Q: What does r²SCAN+rVV10 give for Ba5Sc2NbO9Br2 in P4mm?
A: The bulk modulus is 74 GPa.

Q: What does DFT (r2SCAN) give for Ti5CN3 in P1?
A: The bulk modulus is 235 GPa.

Task: estimate the DFT (r2SCAN) result for Nd2Rh2Al in Fdd2.
Answer: bulk modulus 93 GPa

Q: What does DFT (r2SCAN) give for Cs2Rh2Cu4P5 in I4/mmm?
A: The bulk modulus is 57 GPa.